1. Br⁺ + Ba + 2e⁻ channel in the electron ionization of gas-phase BaBr: r2SCAN-D4//ωB97X-D3(BJ) (remark: not checked against measurements) thermochemical threshold energy at 0 K 16.27 eV
2. wurtzite ZnO (P63mc), Sb on Zn's site, charge +2, spin 1/2, about C3v symmetry, nucleus: O with 1 Sb at 1.99 Å and 3 Zn at 2.09 Å, 1.99 Å from the atom with the most spin: PBEsol on HSE06 geometries (remark: this charge is never the stable one) isotropic ¹⁷O hyperfine coupling a -86.1 MHz, axial ¹⁷O hyperfine coupling b (A∥ = a + 2b) -16.2 MHz, quadrupole coupling eQVzz/h of ¹⁷O -3.77 MHz, net spin on the atom (in its Voronoi cell) 0.105 electrons
3. the gas-phase reaction SeH(OtBu) → Se + tBuOH: transition-state theory on r2SCAN-D4//PBE0-D3(BJ) (remark: not checked against measurements; the products need a change of spin) log10 of the high-pressure rate constant in s⁻¹ (200 °C) -4.1, log10 of the high-pressure rate constant in s⁻¹ (300 °C) -1.1, log10 of the high-pressure rate constant in s⁻¹ (400 °C) 1.1
4. In2O3 (amorphous), O atom (bonded to 4 In; 3.93 Å from the defect) at interstitial H (charge -1; as H on metal; nearest metals In at 1.9 Å, In at 2.0 Å, In at 2.8 Å, In at 2.8 Å and In at 3.3 Å): r2SCAN (remark: not checked against measurements; a learned potential made the glass; usually not the lowest form at this charge; without the cell's charged background, about 0.2 eV higher per unit of positive charge; with the core hole its sign may differ) initial-state O 1s binding-energy shift (relative to its element's mean in the defect-free film) 0.12 eV, initial-state O 1s binding-energy shift (relative to the same atom without the defect) 0.00 eV
5. amorphous HfO2 with 6.7×10¹⁴ OH/cm², reaction [C6H13S]* + HfCp(NMe2)3 → NMe2* + [C6H13S]Hf(C5H5)(NMe2)2 (HfCp(NMe2)3 = (cyclopentadienyl)tris(dimethylamido)hafnium) at a full inhibitor layer of hexanethiol (bound by HexSH + OH* → C6H13S* + H2O; 4.2 per nm²), lateral cell area: 1.19 nm²: rev-vdW-DF2//r2SCAN+rVV10 (remark: not checked against measurements; a higher saddle may lie on the way; from a constrained structure, not a true saddle; one patch of a glass that a learned potential made) transition-state energy (relative to the separated reactants) 2.43 eV, activation barrier (from the adsorbed state) 3.07 eV
6. the reaction NH2NH* → NH2N* + H* on Ru(10-11): harmonic transition-state theory on rev-vdW-DF2 (remark: this method missed its lab check on barriers) log10 of the forward rate constant in s⁻¹ (200 °C) 2.3, log10 of the forward rate constant in s⁻¹ (300 °C) 4.4, log10 of the forward rate constant in s⁻¹ (400 °C) 5.9, log10 of the backward rate constant in s⁻¹ (300 °C, per site at unit coverages) 0.8
7. magnesium–chromium neutral-atom pair in isolation, energy: CM frame, scattering: classical, potential: repulsive part, state: lowest found: scalar-relativistic r2SCAN (remark: not checked against measurements) momentum-transfer cross section (at 100 eV) 3.02 Å², momentum-transfer cross section (at 300 eV) 1.64 Å², momentum-transfer cross section (at 1000 eV) 0.736 Å², momentum-transfer cross section (at 3000 eV) 0.334 Å²
8. amorphous oxide of In and Zn in the atomic ratio 1:3, O atom (bonded to 2 In and 2 Zn; 2.94 Å from the defect) at an O vacancy holding one H (charge -1; as H on metal; the missing O was bonded to 1 In and 3 Zn; nearest metals Zn at 1.9 Å, Zn at 2.0 Å, Zn at 2.1 Å, In at 2.1 Å and Zn at 3.0 Å): HSE06 on r2SCAN geometries (remark: such values missed their lab check; a learned potential made the glass; it may ionize in a larger cell; metals trap two of the electrons, and in HSE06 such forms are almost never as stable as charge +1) quadrupole coupling C_Q of ¹⁷O -3.73 MHz
9. InGaZnO4 (amorphous), O atom (bonded to 2 In and 1 Ga; 3.86 Å from the defect) at an O vacancy (charge +2; the missing O was bonded to 1 In, 1 Ga and 2 Zn; nearest metals Zn at 2.2 Å, Zn at 2.4 Å, In at 2.4 Å, Ga at 3.0 Å and In at 3.6 Å): r2SCAN (remark: such values missed their lab check; a learned potential made the glass; includes a lasting rearrangement of the glass) quadrupole coupling C_Q of ¹⁷O 4.88 MHz, field-gradient asymmetry η 0.20
10. the aqueous oxidation of the Si-H bond of Si(OH)3-H by H2O2, 3 further explicit waters, etchant at 1 mol/L, an alternative to the lowest path found, multistep oxidation: ωB97M-V/C-PCM//B3LYP-D4 (remark: this method missed its lab check; probably too high, as this functional overestimates saddles with a long O-O bond) Gibbs energy barrier at 25 °C (largest rise from the reactants or any minimum reached first) 130.1 kJ/mol
11. gaseous TiCp(OMe), name: (cyclopentadienyl)(methoxo)titanium: binary-encounter-Bethe (BEB) theory on Hartree-Fock orbitals with an ωB97M-V threshold (remark: not checked against measurements; Hartree-Fock's electronic state may differ from DFT's) electron-impact ionization rate coefficient (Maxwellian electrons, kT = 2 eV) 1.1e-15 m³/s, electron-impact ionization rate coefficient (Maxwellian electrons, kT = 3 eV) 5.9e-15 m³/s, electron-impact ionization rate coefficient (Maxwellian electrons, kT = 5 eV) 3e-14 m³/s, electron-impact ionization rate coefficient (Maxwellian electrons, kT = 10 eV) 1.4e-13 m³/s
12. initially clean Pt(111) after adsorption of 11.2 H atoms per nm², lateral cell area of 0.80 nm²: r2SCAN+rVV10 (remark: r2SCAN+rVV10's magnetism here may be an artefact) mean Bader charge before the modification (surface Pt bonded to 1 H of the added atoms) -0.05 e, mean Bader charge after the modification (surface Pt bonded to 1 H of the added atoms) 0.00 e, mean length of the intact back bonds to Pt before the modification (surface Pt bonded to 1 H of the added atoms) 2.782 Å, mean length of the intact back bonds to Pt after the modification (surface Pt bonded to 1 H of the added atoms) 2.784 Å